DFT results

With LAK on r2SCAN geometries, we obtain for an O atom (bonded to 2 In and 1 Zn at 1.98 to 2.12 Å) in amorphous InGaZnO4 of low density (4.75 g/cm³) (defect-free, quenched sample 3) (remark: such values missed their lab check; a learned potential made the glass) a ¹⁷O C_Q of -2.88 MHz. Calculations on an O atom (bonded to 3 Ga at 1.83 to 1.88 Å) in amorphous Ga2O3 (defect-free, quenched sample 4) with LAK on r2SCAN geometries (remark: such values missed their lab check; a learned potential made the glass) yield a ¹⁷O C_Q of 5.88 MHz. With LAK on r2SCAN geometries, we obtain for an O atom (bonded to 3 In; 3.28 Å from the defect) at interstitial H (charge -1; as H on metal; nearest metals Ga at 1.8 Å, In at 1.9 Å, Ga at 2.8 Å, In at 3.1 Å and In at 3.3 Å) in amorphous mixed oxide of indium, gallium and zinc in the atomic proportions 2:2:1 (remark: such values missed their lab check; a learned potential made the glass; usually not the lowest form at this charge) a ¹⁷O C_Q of 4.05 MHz.